Pnma InSbS3(001) on P212121 BaGeO3(001)
functional: r²SCAN+rVV10 with HSE06 band edges
valence-band edge of the film above that of the substrate: 1.46 eV
conduction-band edge of the film above that of the substrate: -1.90 eV

Cd(0001) on CaF2(111) (fluorite structure)
functional: r²SCAN+rVV10
interface distance d_int: 2.92 Å

monolayer WTe2 stacked on monolayer phosphorene
functional: HSE06 with r²SCAN's spin-orbit shift
calculated energy gap of the bottom layer: 1.55 eV
calculated energy gap of the top layer: 1.14 eV

TaOs (Pmma, orthorhombic)
functional: r2SCAN meta-GGA
bulk modulus K: 302 GPa

ZrSiS(001) [P4/nmm] on top of ZnSnP2(100) [I-42d]
functional: r²SCAN+rVV10
shortest film–substrate distance: 2.17 Å
interfacial dipole shift: 0.482 eV

anti-rutile Ti2N
functional: r2SCAN meta-GGA
reaction exothermicity with solid nickel: 0.59 eV per Ni atom
relative mass increase Δm/m0 for the first Ni uptake step: 26.7 %

Ta4GaSi (I422, tetragonal)
functional: r2SCAN meta-GGA
modulus of rigidity: 131 GPa
modulus of elasticity: 327 GPa

CdSe(10-10) [P63mc] deposited on Y2SiO5(10-1) [C2/c]
functional: r²SCAN+rVV10 with HSE06 band edges
valence-band edge of the film above that of the substrate: 2.41 eV
conduction-band edge of the film above that of the substrate: -2.69 eV

R-3 Mo3Te4(10-11) on Pmc21 AlInN2(010) [wurtzite (10-10)]
functional: r²SCAN+rVV10 with HSE06 band edges
remark: this method failed a lab check: a barrier's change between two metals on one substrate
Schottky barrier height for electrons: 1.15 eV
Schottky barrier height for holes: 1.37 eV

MnAl(201) [P4/mmm] on top of BaSiN2(010) [Cmce]
functional: r²SCAN+rVV10
remark: this method failed a lab check: work of separation
interface separation energy: 1.15 J m-2

Pn-3m Cu2O(110) on Fm-3m Cs2SnCl6(110)
functional: r²SCAN+rVV10 with HSE06 band edges
valence-band edge of the film above that of the substrate: 1.95 eV
conduction-band edge of the film above that of the substrate: -0.0217 eV

I4/mmm La2O2Te(101) on I41/amd GdVO4(100)
functional: r²SCAN+rVV10
interface separation energy: 0.574 J m-2
shortest film–substrate distance: 2.56 Å
interfacial dipole shift: -1.57 eV